1. amorphous Ga-Zn oxide (Ga:Zn = 5:1), Ga atom (bonded to 4 O at 1.84 to 1.89 Å) (the lower in coupling of 2 such), defect-free, quenched sample 7: r²SCAN (remark: such values missed their lab check; a learned potential made the glass) quadrupole coupling C_Q of ⁷¹Ga -15.1 MHz, field-gradient asymmetry η 0.87
2. amorphous In-Ga-Zn oxide (In:Ga:Zn = 1:4:1), Ga atom (bonded to 4 O at 1.82 to 1.95 Å), defect-free, quenched sample 7: r²SCAN (remark: such values missed their lab check; a learned potential made the glass) quadrupole coupling C_Q of ⁷¹Ga -17.0 MHz, field-gradient asymmetry η 0.38
3. a-Ga2O3, Ga atom (bonded to 6 O; 2.33 Å from the defect) at interstitial H (charge +1; as a hydroxyl; nearest metals Ga at 2.3 Å, Ga at 2.4 Å, Ga at 2.7 Å, Ga at 2.7 Å and Ga at 3.0 Å): HSE06 on r2SCAN geometries (remark: such values missed their lab check; a learned potential made the glass) quadrupole coupling C_Q of ⁷¹Ga -17.5 MHz
4. amorphous In-Ga oxide (In:Ga = 1:5), Ga atom (bonded to 4 O at 1.81 to 1.86 Å) (the higher in coupling of 2 such), defect-free, quenched sample 8: r²SCAN (remark: such values missed their lab check; a learned potential made the glass) quadrupole coupling C_Q of ⁷¹Ga 22.4 MHz, field-gradient asymmetry η 0.60